First-principles data

Calculations on gaseous GeMe2(CF3) (name: dimethyl(trifluoromethyl)germanium) with r²SCAN-D4//ωB97X-D3(BJ) (remark: not checked against measurements) yield a first vertical ionization energy of 8.30 eV, an adiabatic ionization energy of 7.30 eV, a VEA of 1.14 eV, an adiabatic EA of 1.95 eV and an anion vertical electron detachment energy (VEDE) of 2.51 eV.

Calculations on gaseous FeCl (name: iron monochloride) with ωB97M-V//ωB97X-D3(BJ) (remark: not checked against measurements; a ground state's spin is unsure) yield a first vertical ionization energy of 7.96 eV, an adiabatic ionization energy of 7.82 eV, a VEA of 1.71 eV and an adiabatic EA of 1.76 eV.

With r²SCAN-D4//ωB97X-D3(BJ), we obtain for gaseous SiCl2(C2H4) (name: dichloro(ethylene)silicon) (remark: not checked against measurements) a first vertical ionization energy of 9.21 eV, an adiabatic ionization energy of 8.35 eV, an AEA with rearrangement upon electron attachment of 0.72 eV and a VDE (rearranged anion) of 2.46 eV.

With r²SCAN-D4//ωB97X-D3(BJ), we obtain for gaseous GaH3 (name: gallium trihydride) (remark: this method's mean absolute error is over its lab check's limit) a first vertical ionization energy of 11.03 eV.

With ωB97M-V//ωB97X-D3(BJ), we obtain for gaseous CFI (name: fluoroiodomethylene) a first vertical ionization energy of 9.81 eV and an adiabatic ionization energy of 9.33 eV.

With B2GP-PLYP-D3(BJ)//ωB97X-D3(BJ), we obtain for gaseous CHF2CH2 (name: 2,2-difluoroethyl radical) (remark: not checked against measurements) a first vertical ionization energy of 10.25 eV, an adiabatic ionisation potential (AIP) for forming the rearranged cation of 7.58 eV, a VEA of 0.68 eV, an EA_ad (anion is a loosely bound fragment complex) of 1.91 eV and an anion VDE (anion is a weakly bound complex of fragments) of 4.34 eV.

With CCSD(T)//ωB97X-D3(BJ), we obtain for gaseous MgI (name: magnesium monoiodide) (remark: not checked against measurements) a first vertical ionization energy of 7.42 eV, an adiabatic ionization energy of 7.42 eV, a VEA of 1.55 eV, an adiabatic EA of 1.78 eV and an anion vertical electron detachment energy (VEDE) of 1.86 eV.

With B2GP-PLYP-D3(BJ)//ωB97X-D3(BJ), we obtain for gaseous WI6 (name: tungsten hexaiodide) (remark: not checked against measurements; spin-contaminated; the neutral has a lower form) a first vertical ionization energy of 8.39 eV.

Calculations on gaseous ZrCpF2 (name: (cyclopentadienyl)difluorozirconium) with B2GP-PLYP-D3(BJ)//ωB97X-D3(BJ) (remark: not checked against measurements) yield a first vertical ionization energy of 6.84 eV, an adiabatic ionization energy of 6.78 eV, a VEA of 0.39 eV, an adiabatic EA of 0.49 eV and an anion vertical electron detachment energy (VEDE) of 0.54 eV.

With r²SCAN-D4//ωB97X-D3(BJ), we obtain for gaseous ZnMe2(NHMe2) (name: (dimethylamine)dimethylzinc) (remark: not checked against measurements) a first vertical ionization energy of 8.19 eV and an adiabatic ionization energy of 7.31 eV.

Calculations on gaseous CClI2 (name: chlorodiiodomethyl radical) with r²SCAN-D4//ωB97X-D3(BJ) (remark: not checked against measurements) yield a first vertical ionization energy of 7.68 eV, a VEA of 0.93 eV, an adiabatic EA of 2.28 eV and an anion vertical electron detachment energy (VEDE) of 3.01 eV.

Calculations on gaseous AsH2(NCO) (name: (isocyanato)arsine) with B2GP-PLYP-D3(BJ)//ωB97X-D3(BJ) (remark: not checked against measurements) yield a first vertical ionization energy of 10.04 eV, an adiabatic ionization energy of 9.56 eV, an adiabatic EA of 0.67 eV and an anion vertical electron detachment energy (VEDE) of 2.58 eV.

Calculations on gaseous GaF2(NH2) (name: amidodifluorogallium) with ωB97M-V//ωB97X-D3(BJ) yield a first vertical ionization energy of 10.93 eV.

With ωB97M-V//ωB97X-D3(BJ), we obtain for gaseous Co(SiH3) (name: (silyl)cobalt) (remark: not checked against measurements) a first vertical ionization energy of 7.90 eV and an adiabatic ionization energy of 7.71 eV.

Calculations on gaseous Al(GeH3)Cl2 (name: dichloro(germyl)aluminium) with CCSD(T)//ωB97X-D3(BJ) (remark: not checked against measurements) yield a first vertical ionization energy of 10.43 eV, an adiabatic ionization energy of 9.46 eV, a VEA of 0.19 eV, an adiabatic EA of 1.26 eV and an anion vertical electron detachment energy (VEDE) of 2.28 eV.

With CCSD(T)//ωB97X-D3(BJ), we obtain for gaseous ScCl2Br (name: bromodichloroscandium) (remark: not checked against measurements) a first vertical ionization energy of 11.12 eV, an adiabatic ionization energy of 10.60 eV, a VEA of 1.60 eV, an adiabatic EA of 1.82 eV and an anion vertical electron detachment energy (VEDE) of 2.11 eV.

Calculations on gaseous ZnMe(CH2SiMe3) (name: methyl(trimethylsilylmethyl)zinc) with r²SCAN-D4//ωB97X-D3(BJ) (remark: this method's mean absolute error is over its lab check's limit) yield a first vertical ionization energy of 8.51 eV.

Calculations on gaseous CF4 (name: carbon tetrafluoride) with B2GP-PLYP-D3(BJ)//ωB97X-D3(BJ) yield a first vertical ionization energy of 15.97 eV.

With ωB97M-V//ωB97X-D3(BJ), we obtain for gaseous AcOH (name: acetic acid) a first vertical ionization energy of 10.78 eV and an adiabatic ionization energy of 10.44 eV.

With PBE0-D3(BJ)//ωB97X-D3(BJ), we obtain for gaseous Se(NH2)(NEtMe) (name: amido(ethylmethylamido)selenium) (remark: not checked against measurements) a first vertical ionization energy of 8.35 eV.

With PBE0-D3(BJ)//ωB97X-D3(BJ), we obtain for gaseous nPrCHO (name: butanal) a first vertical ionization energy of 9.74 eV and an adiabatic ionization energy of 9.50 eV.

Calculations on gaseous C2HF5 (name: pentafluoroethane) with PBE0-D3(BJ)//ωB97X-D3(BJ) yield a first vertical ionization energy of 13.10 eV and an adiabatic ionization energy of 11.70 eV.

Calculations on gaseous Si(CH2tBu)Cl3 (name: trichloro(neopentyl)silane) with B2GP-PLYP-D3(BJ)//ωB97X-D3(BJ) (remark: not checked against measurements) yield a first vertical ionization energy of 10.58 eV, an adiabatic ionization energy of 9.75 eV and an anion vertical electron detachment energy (VEDE) of 2.47 eV.

With ωB97M-V//ωB97X-D3(BJ), we obtain for gaseous SeOBr (name: bromooxoselenium) (remark: not checked against measurements) a first vertical ionization energy of 9.56 eV, an adiabatic ionization energy of 9.41 eV and a VEA of 1.91 eV.

Calculations on gaseous ZrCl4(thf) (name: tetrachloro(tetrahydrofuran)zirconium) with PBE0-D3(BJ)//ωB97X-D3(BJ) (remark: not checked against measurements) yield a first vertical ionization energy of 10.26 eV, an adiabatic ionization energy of 9.44 eV, a VEA of 0.70 eV, an adiabatic EA of 1.12 eV and an anion vertical electron detachment energy (VEDE) of 1.51 eV.

With ωB97M-V//ωB97X-D3(BJ), we obtain for gaseous CF2BrCF2Br (name: 1,2-dibromotetrafluoroethane) a first vertical ionization energy of 11.35 eV and an adiabatic ionization energy of 10.54 eV.

With r²SCAN-D4//ωB97X-D3(BJ), we obtain for gaseous Te(vinyl) (name: vinyltellurium) (remark: not checked against measurements) a first vertical ionization energy of 8.20 eV, an adiabatic ionization energy of 8.18 eV, a VEA of 1.84 eV, an adiabatic EA of 1.91 eV and an anion vertical electron detachment energy (VEDE) of 1.90 eV.

Calculations on gaseous Ga(OAc)3 (name: tris(acetato)gallium) with PBE0-D3(BJ)//ωB97X-D3(BJ) (remark: not checked against measurements) yield a first vertical ionization energy of 10.16 eV, an adiabatic ionisation potential (AIP) for forming the rearranged cation of 9.34 eV, an AEA with rearrangement upon electron attachment of 0.54 eV and a VDE (rearranged anion) of 3.21 eV.

Calculations on gaseous SiMe3(OtBu) (name: (tert-butoxy)trimethylsilane) with r²SCAN-D4//ωB97X-D3(BJ) (remark: not checked against measurements) yield a first vertical ionization energy of 8.92 eV and an adiabatic ionization energy of 8.65 eV.

Calculations on gaseous Fe(O2CH)2 (name: bis(formato)iron) with PBE0-D3(BJ)//ωB97X-D3(BJ) (remark: not checked against measurements) yield a first vertical ionization energy of 9.16 eV, an adiabatic ionization energy of 8.73 eV, an AEA with rearrangement upon electron attachment of 1.14 eV and a VDE (rearranged anion) of 2.15 eV.

Calculations on gaseous MnO3Cl (name: chlorotrioxomanganese) with B2GP-PLYP-D3(BJ)//ωB97X-D3(BJ) (remark: not checked against measurements; the double hybrid and the other functionals disagree) yield a first vertical ionization energy of 17.81 eV, an adiabatic ionisation potential (AIP) for forming the rearranged cation of 15.71 eV and a VEA of 1.46 eV.

With PBE0-D3(BJ)//ωB97X-D3(BJ), we obtain for gaseous PH2Et (name: ethylphosphine) a first vertical ionization energy of 9.31 eV.